Calculated properties

According to GGA-PBEsol, tetragonal ordered NaAgBr1.5I0.5 (P4/mmm) has a bulk modulus of 33 GPa.
According to MACE-MPA-0 (machine-learned potential), tetragonal Zr3Sc3Ru2Pd4 (I4/mmm) has a bulk modulus of 130 GPa.
At the MACE-MPA-0 (machine-learned potential) level, LaScNi2Ga2 (P-3m1) shows a bulk modulus of 74 GPa.
At the GGA-PBEsol level, PbAg2Se2 (P-3m1) shows a bulk modulus of 62 GPa.
According to SevenNet-l3i5+D3(BJ) (machine-learned potential), monoclinic SbScS2Te (Cm) has a bulk modulus of 40 GPa.
According to PET-OMat-S+D3(BJ) (machine-learned potential), LiTiRuAs (F-43m) has a bulk modulus of 162 GPa.
At the HISS level, monoclinic ordered SrSiAs1.5P0.5 (C2) shows a bulk modulus of 55 GPa.
According to GGA-PBEsol, monoclinic ordered Mg0.5Hg0.5S (C2/m) has a bulk modulus of 32 GPa.